At the B3LYP level, orthorhombic sodium ditungstate (Cmce) (remark: of the electrons alone, at long wavelengths) shows a refractive index of 1.71 and an optical birefringence of 0.174.
According to r²SCAN, NbSbO4 (Pna21) (on the r2SCAN+D4 structure) (remark: of the electrons alone, at long wavelengths) has a refractive index of 2.39 and an optical birefringence of 0.0479. When NbSbO4 (Pna21) is measured, the refractive index is 2.44 (stibiocolumbite, at 589 nm, middle principal value).
According to r2SCAN with independent particles and r2SCAN's gap, at 589 nm, bromargyrite (silver bromide) (geometry: r2SCAN) has a refractive index of 2.45 and an optical birefringence of 0.000. In the lab, it shows a refractive index of 2.2 (infrared).
According to BLYP, chalcopyrite-type zinc germanium phosphide (remark: of the electrons alone, at long wavelengths) has a refractive index of 3.63 and an optical birefringence of 0.0752. Experimentally, it has a refractive index of 3.09 (chalcopyrite) and a size of the birefringence of 0.04 (chalcopyrite, approximate).